[r2SCAN meta-GGA] TiFePt2 (space group P4/mmm, No. 123), (212) surface: work function = 4.48 eV
[r2SCAN+DMFT at 600 K with a fixed double counting, paramagnetic] LaNiGe3 (space group I4mm, No. 107): paramagnetic DMFT band gap = 0.0 eV, DMFT mass enhancement = 1.05, Sommerfeld parameter γ per f.u. in dynamical mean-field theory (DMFT) = 2.6 mJ/(mol K²), largest single-axis instantaneous local moment from dynamical mean-field theory = 0.98 Bohr magnetons, largest persistent on-site moment along one axis in the paramagnetic DMFT solution = 0.02 Bohr magnetons
[r2SCAN+rVV10] La2PbTe (space group R-3m, No. 166): incompressibility = 51 GPa
[vdW-DF-cx] Sb2S (space group C2/m, No. 12): mass density = 5.29 g cm⁻³, E_compound − E_competing phases = 155 meV per atom, DOS at EF = 0.11 per eV per atom
[DFT (PBEsol)] BaFeO3 (space group Pm-3m): mass density = 6.83 g cm⁻³, E_compound − E_competing phases = 99 meV per atom, DOS at EF = 0.22 per eV per atom [measured: BaFeO3 (perovskite type): density = 6.303 g/cm³ (X-ray cell volume)]
[r2SCAN meta-GGA] MgB12C2 (space group Imma): net magnetic moment μ = 0.00 μB per atom
[DFT (r2SCAN)] BaAg2MnV2O8 (space group P-3, No. 147), start: r²SCAN: energy gap Eg of the r²SCAN calculation used as input to G₀W₀ = 2.08 eV
[r2SCAN meta-GGA] LiCr2(PO4)3 (space group Cc, No. 9), (111) surface: surface energy per unit area = 0.81 J m-2
[diffusion Monte Carlo on cohesion (with LDA's fixed nodes)] YTeBr (space group Pmmn, No. 59): E_coh (DMC) = 4.63 eV atom⁻¹
[DFT (PBEsol)] Y12Ni6Pb (space group Im-3, No. 204): net magnetic moment μ = 0.00 μB per atom
[r2SCAN meta-GGA] Ta2C (space group Pbcn): incompressibility = 282 GPa
[r2SCAN meta-GGA] Na2NiH5 (space group P4/nmm, No. 129): incompressibility = 24 GPa